DFT results

At the rev-vdW-DF2 level, the reaction CH3C(CH2)CC(CH2)CH3* + O* → CH3C(CH)CC(CH2)CH3* + OH* on Ru(10-11) (remark: this method missed its lab check) shows an activation energy relative to the separately adsorbed reactants of 1.16 eV.